We ran GGA-PBEsol on CoMnNi$_6$ (Amm2, No. 38) and found that its E$_f$ is -0.01 eV/atom.
When Ti2FeNiSn2 (P-4m2) (2 + 2 superlattice) is calculated with DFT-LDA, the near-Fermi-level density of states (DOS, window half-width ≈ 0.4 eV) is 0.961 states/eV per atom, the spin polarization ratio near the Fermi energy is -29.13 % and the largest atomic spin magnetic moment is 1.163 μ_B.